First-principles data

Formula; Case; Functional; Remark; Result
(0001) face of α-quartz SiO2, 9.7 geminal silanols per nm², modified by replacing OH with Cl (9.7 per nm²); recoil ejection of SiCl3 from the surface, 1.44 nm² cell, 0 K, one simulation of a 15.58 eV kick along the outward normal to the whole SiCl3 unit, which is anchored by 1 Si-O bond and whose Si sits 1.94 Å below the top atom; r2SCAN molecular dynamics; -; "SiCl3 kinetic energy perpendicular to the surface at 218.84 fs 0.63 eV; SiCl3 kinetic energy perpendicular to the surface at 269.05 fs 0.72 eV; SiCl3 kinetic energy perpendicular to the surface at 317.05 fs 0.79 eV; SiCl3 kinetic energy perpendicular to the surface at 364.71 fs 0.81 eV; SiCl3 kinetic energy perpendicular to the surface at 409.71 fs 0.86 eV"
initially bare monoclinic WO3(001), after replacing 2.8 O per nm² by 2 Br each; removal of one surface atom as WO2Br2(g), 1.08 nm² cell; rev-vdW-DF2//r2SCAN+rVV10; "not checked against measurements; an upper bound"; lowest removal energy found among the sites, with any ligands supplied by the surface 3.21 eV
gas-phase formation of Pt(NH2NH)(CH3)(CO)2 and CH4 from Pt(CH3)2(CO)2 and N2H4 by protonolysis; -; r2SCAN-D4//ωB97X-D3(BJ); the same calculation in ωB97M-V missed its lab check on activation energies; enthalpy barrier at 298 K with respect to the free reactants on the singlet potential energy surface 147.7 kJ/mol
hydroxylated (001) surface of monoclinic HfO2 with 7.6 bridging OH groups per nm²; "O atom (in C9H21O3Ti; bonded to C and Ti; one of 2 alike) of the adsorbed product of the step O-H* + Ti(OiPr)4 → O-Ti(OiPr)3* + iPrOH, coverage 0.95 × 10¹⁴ cm⁻²"; r2SCAN on r2SCAN+rVV10 geometries; the product may have lower forms; "Bader charge on O in the ground state -1.15 e; Bader charge on core-ionised O, counting the hole's positive charge -0.71 e; gain in QTAIM electron population of the adsorbate due to the core hole (exaggerates the charge transfer) 0.21; spread of the O 1s initial-state shifts across like atoms (highest minus lowest) 0.11 eV"